Q: What does r2SCAN (Freysoldt) give for a single Ti dopant in HfO2 at a relative chemical potential Δμ(O) of −2.8 eV?
A: The relaxation energy for the first trapped electron is 0.785 eV, the vertical trap depth of the first electron is 2.00 eV and the BE is 0.000 eV.